Crystal, Symmetry, Case, Functional, Remark, Result
NaLiCuF6, P312, "(11-20) surface, 5.0 Å film", LDA, -, N(E) within ~0.2 eV of E_F 0.630 states/eV per atom; largest single-site spin moment (m_max) 0.000 Bohr magnetons
K8Na3Tl13, R-3m, -, r2SCAN, "doubtful: the average over energy may be far from the value at the Fermi level itself, and can even change the other way", N(E) within ~0.4 eV of E_F 0.434 states/eV per atom
TiCu3, Pmmn, -, EAM (force field), -, volume per atom 13 Å^3/atom
CaTaNO2, I4/mcm, "neutral vacancy on the N sublattice (V_N), pure-element reservoirs, 40-atom supercell", r2SCAN+SOC, -, defect formation energy 3.5 eV